First-principles data

1. the gas-phase ion-pair formation e⁻ + SnOF2 → SnOF⁺ + F⁻ + e⁻: PBE0-D3(BJ)//ωB97X-D3(BJ) (remark: not checked against measurements; a ground state's spin is unsure) thermochemical threshold energy at 0 K 10.45 eV
2. gas-phase EI fragmentation MoO2S + e⁻ → [MoOS]⁺ + O + 2e⁻: PBE0-D3(BJ)//ωB97X-D3(BJ) (remark: not checked against measurements) thermochemical threshold energy at 0 K 14.00 eV